Calculated properties

When Hf2TaAu (P4/mmm) is calculated with DFT-r2SCAN, the volume per atom is 19.6 Å^3/atom.
We ran r²SCAN+rVV10 on monoclinic Ag4ICl8 (C2/m, No. 12) and found that its volume per atom is 26.9 Å^3/atom.
When monoclinic NaMgMnBr5 (C2/c, No. 15) is calculated with r²SCAN+U+rVV10, the average QTAIM charge of Na is 0.90 e, the average QTAIM charge of Mg is 1.72 e, the average QTAIM charge of Mn is 1.31 e and the average QTAIM charge of Br is -0.79 e.
We ran r²SCAN+U on triclinic FeAlW2O8 (P-1, No. 2) and found that its number of 3d electrons per iron atom in filled states is 5.7, its barycentre of the filled part of the Fe 3d band referenced to the valence band edge E_v is -6.65 eV, its number of 3p electrons per aluminum atom in filled states is 0.6, its barycentre of the filled part of the Al 3p band referenced to the valence band edge E_v is -6.16 eV, its number of 5d electrons per tungsten atom in filled states is 3.2 and its barycentre of the filled part of the W 5d band referenced to the valence band edge E_v is -5.08 eV.
When ScNiZn11 (C2/m) is calculated with DFT-r2SCAN, the number of 3d electrons per scandium atom in filled states is 2.3, the E_F-referenced center of mass of the occupied Sc 3d partial DOS is -1.59 eV, the number of 3d electrons per nickel atom in filled states is 9.1, the E_F-referenced center of mass of the occupied Ni 3d partial DOS is -1.86 eV, the number of 3d electrons per zinc atom in filled states is 10 and the E_F-referenced center of mass of the occupied Zn 3d partial DOS is -7.74 eV.
When monoclinic Mg2Pt4Zn3 (C2/m, No. 12) is calculated with DFT-r2SCAN, the EFG V_zz (Mg) is 1.38 ×10²¹ V/m², the Mg quadrupolar asymmetry parameter η_Q is 0.44, the magnitude of e²qQ/h at the Mg site is 6.63 MHz and the highest ν_NQR(Mg) is 1.92 MHz.
We ran DFT-r2SCAN on orthorhombic Ag6Au5Sb (Immm, No. 71) and found that its number of 5p electrons per antimony atom in filled states is 3.7 and its E_F-referenced center of mass of the occupied Sb 5p partial DOS is -3.88 eV.
We ran r²SCAN+rVV10 on monoclinic Na4MgSi2Te6 (C2, No. 5) and found that its elastic stiffness C11 is 52.0 GPa, its elastic stiffness C12 is 13.8 GPa, its elastic stiffness C13 is 16.6 GPa, its elastic stiffness C22 is 52.2 GPa, its elastic stiffness C23 is 13.6 GPa and its elastic stiffness C33 is 42.6 GPa.
When monoclinic NiIr2 (Cm, No. 8) is calculated with DFT-r2SCAN, the density of electronic states at ε_F is 1.07 per eV per atom.
We ran r²SCAN+rVV10 on PtSeO3 (P21/m) and found that its elastic stiffness C46 is 6.4 GPa.
We ran r²SCAN+rVV10 on orthorhombic C3H7CdCl2NO2 (Pna21, No. 33) and found that its average QTAIM charge of N is -1.13 e, its average QTAIM charge of H is 0.26 e, its average QTAIM charge of Cd is 1.28 e, its average QTAIM charge of C is 0.65 e, its average QTAIM charge of O is -1.28 e and its average QTAIM charge of Cl is -0.67 e.
When monoclinic K6O3Cl (P21/m, No. 11) is calculated with r²SCAN+rVV10, the ⟨V_Bader⟩(K) is 21.2 Å3, the ⟨V_Bader⟩(O) is 21.7 Å3 and the ⟨V_Bader⟩(Cl) is 37.4 Å3.